| crystal | space group | system | functional | remark | E_surf [J/m^2] |
|---|---|---|---|---|---|
| Ca2BiS | R-3m, no. 166 | (11-20)-oriented surface, 8.0 Å thick | PET-OMat-S (machine-learned potential) | - | 0.61 |
| CuGaAl | P4/nmm | (101) surface, 9.9 Å film | PET-OMat-S (machine-learned potential) | - | 1.00 |
| Co2AgCu | I4/mmm, no. 139 | (100)-oriented surface, 8.9 Å thick | HSE06 | doubtful: it includes the strain energy of another functional's geometry | 1.17 |
| LaRhPF | P4/nmm, no. 129 | (100)-oriented surface, 5.8 Å thick | HSE06 | doubtful: it includes the strain energy of another functional's geometry | 1.18 |
| TaMo8 | I4/mmm | (110) surface, 20.0 Å film | EAM (force field) | - | 2.10 |
| Rh4NiIn5 | P4/mmm, no. 123 | (101)-oriented surface, 9.2 Å thick | MACE-MPA-0 (machine-learned potential) | - | 1.59 |
| Cu5Sn | Cmmm, no. 65 | (100)-oriented surface, 7.6 Å thick | vdW-DF3-opt2 | doubtful: it includes the strain energy of another functional's geometry | 1.37 |
| MgPtPd4 | Cmmm, no. 65 | (010)-oriented surface, 17.4 Å thick | r²SCAN+SOC | doubtful: it includes the strain energy of another functional's geometry | 1.66 |
| BeGeSb2 | I-42d, no. 122 | (110)-oriented surface, 8.2 Å thick | PET-OMat-S (machine-learned potential) | - | 0.66 |
| AgZnVO4 | I-4, no. 82 | (100)-oriented surface, 5.1 Å thick | PBEsol+U | doubtful: it includes the strain energy of another functional's geometry | 0.55 |
| CuAu5Sn4 | I4, no. 79 | (110)-oriented surface, 17.8 Å thick | N12 | doubtful: it includes the strain energy of another functional's geometry | 0.46 |
| ZrTi6Sb6 | P6/mmm, no. 191 | (10-11)-oriented surface, 4.3 Å thick | r²SCAN | - | 1.02 |